When SnCs2BrCl3I2 (Fmm2) (ε_biax = +2% in the (100) plane) is calculated with DD-RSH-CAM, the calculated electronic band gap is 3.4 eV. We ran r²SCAN on RuTaAs (F-43m) (using the VRuAs cell parameters) and found that its calculated electronic band gap is 0.7 eV. When CdCu4Ca (F-43m) is calculated with mBEEF, the calculated electronic band gap is 0.0 eV. We ran r²SCAN on ordered Hf0.25Zr0.75C (Cmmm) and found that its calculated electronic band gap is 0.0 eV. When Co2PdPt5 (I4/mmm) (+2.4% uniaxial strain along [001]) is calculated with HISS, the calculated electronic band gap is 0.0 eV. We ran r²SCAN on CuTi6Te2 (P-62m) and found that its calculated electronic band gap is 0.0 eV. We ran HSE06 on InLi2O2F (P-3m1) and found that its calculated electronic band gap is 4.6 eV. We ran HSE06 on Al4Ga3InLa2 (Amm2) (-0.8% uniaxial strain parallel to [001]) and found that its calculated electronic band gap is 0.0 eV. We ran MS-B86bl on Fe2Ir2CaSrSi4 (C222) (using the SrCaIr2Fe2Ge4 cell parameters) and found that its calculated electronic band gap is 0.0 eV. We ran HSE06 on Al2InP2As (P3m1) (biaxially strained by +4.5% in the (10-10) plane, cell otherwise fixed) and found that its calculated electronic band gap is 1.1 eV. When Ge5SnS5Te (P3m1) (-1.2% biaxial strain in the (0001) plane) is calculated with PBE0-1/3 (remark: doubtful: the k-points may have missed a band edge, or a crossing of bands), the calculated electronic band gap is 1.3 eV. When Si4C3Ge (Pmm2) (under 3 GPa) is calculated with HSE06, the calculated electronic band gap is 0.0 eV. We ran CAM-B3LYP on SnAg2BeTe2Se2 (C2) and found that its calculated electronic band gap is 3.8 eV. We ran HSE06 on Pd2Ta (Cmcm) (remark: doubtful) and found that its calculated electronic band gap is 0.0 eV. We ran MS1 on WTaCN (P-6m2) and found that its calculated electronic band gap is 0.0 eV. When SnAl2SrO6 (R3) is calculated with r²SCAN, the calculated electronic band gap is 2.9 eV.